DFT results

Calculations on a C atom (in C6H17HfN2; bonded to 3 H and N; 3.2 Å above the adsorbate-free surface's top heavy atom) of the adsorbed product of the step O-Hf(NEtMe)3* + H2 → O-HfH(NEtMe)2* + HNEtMe (earlier: Hf(NEtMe)4 binds at O-H and loses NEtMe as HNEtMe) on α-cristobalite SiO2(101) slab with single (Q3) silanols at a coverage of 4.9 nm⁻² (coverage 0.61 × 10¹⁴ cm⁻²) with r2SCAN ΔSCF on r2SCAN+rVV10 geometries (remark: not checked against measurements; the product may have lower forms) yield a C 1s core-level shift relative to C bonded to 3 H and one N in gas-phase Hf(NEtMe)4 of 0.45 eV, a C 1s BE shift due to initial-state effects, relative to C coordinated by 3 H and N in gas-phase TEMAH of 0.83 eV and a screening part of the C 1s CLS (ref. C bonded to 3 H and N in TEMAH gas) of -0.38 eV.